FePt in R-3m, +1.5% shear deformation between [0001] and [1-100] by PBE -> D(E) averaged from about 0.2 eV below to about 0.2 eV above EF 0.814 states/eV per atom, Fermi velocity averaged over the Fermi surface 4.261 10⁵ m/s, spin polarisation of the electronic states near the Fermi level -54.44 %, maximum atom-resolved spin moment 2.933 μB, strain energy per atom 0.680 meV atom⁻¹, shearing stress 1.019 GPa; vs lab value: unstrained FePt (chemically ordered): ordered moment 2.8 μB (for Fe, neutron diffraction)
infinite-layer CoCaO2 in P4/mmm, +2% [100] uniaxial strain, lateral dimensions fixed by PW91 -> D(E) averaged from about 0.2 eV below to about 0.2 eV above EF 0.770 states/eV per atom, Fermi velocity averaged over the Fermi surface 2.687 10⁵ m/s, spin polarisation of the electronic states near the Fermi level -75.45 %, maximum atom-resolved spin moment 1.756 μB